Simulation summary

crystal  space group  system  theory  remark  average phonon-defect scattering rate at 2 THz due to the mass difference only [ns⁻¹]  average phonon-defect scattering rate at 3 THz due to the mass difference only [ns⁻¹]  average phonon-defect scattering rate at 4 THz due to the mass difference only [ns⁻¹]  average phonon-defect scattering rate at 6 THz due to the mass difference only [ns⁻¹]  average phonon-defect scattering rate at 8 THz due to the mass difference only [ns⁻¹]  average phonon-defect scattering rate at 12 THz due to the mass difference only [ns⁻¹]
4H-SiC  P6$_{3}$mc, hexagonal  C-site Mn, 4H, C(k) site, q = +2, 3 unpaired electrons, off-center Mn resembling an interstitial-vacancy pair, phonon-carrier scattering neglected, defect concentration 1×10²⁰ cm⁻³  HSE06 (partly with r2SCAN force constants) + T-matrix and Boltzmann transport  the same calculation in r2SCAN missed its lab check on dopants that give free carriers; leaves out scattering by the defect's spin or reorientation; from a small supercell, whose images affect the defect strongly  0.18  1.1  4.5  57  120  48